SrIrNiSb2 (P4/nmm), (100) surface, 9.1 Å film by HSE06 → DOS near EF (about ±0.2 eV) 0.520 states/eV per atom
V8Mo (I4/mmm), (100) surface, 13.4 Å film by r2SCAN → DOS near EF (about ±0.2 eV) 1.160 states/eV per atom
ScAgAs2, (101) film, about 11 Å thick (on the ordered crystal's own axes), with Li for the outermost Ag by TASK → DOS near EF (about ±0.2 eV) 0.333 states/eV per atom
CaNi2In2 (C2/m) by MS-PBEl → DOS near EF (about ±0.2 eV) 0.617 states/eV per atom
(11-20) In4Ag2RhBa surface (R-3m, rhombohedral), film thickness 6.9 Å by r2SCAN → DOS near EF (about ±0.2 eV) 0.507 states/eV per atom
(1 1 0) ZnRh2B surface (Cmcm, orthorhombic), film thickness 13.9 Å by HISS → DOS near EF (about ±0.2 eV) 0.227 states/eV per atom
(0 1 0) Sn2InAg3 surface (Cmcm, orthorhombic), film thickness 8.5 Å by HSE06 → DOS near EF (about ±0.2 eV) 0.333 states/eV per atom
(1 1 0) RhFeTi4 surface (P4/mmm, tetragonal), film thickness 6.4 Å by vdW-DF2 → DOS near EF (about ±0.2 eV) 1.333 states/eV per atom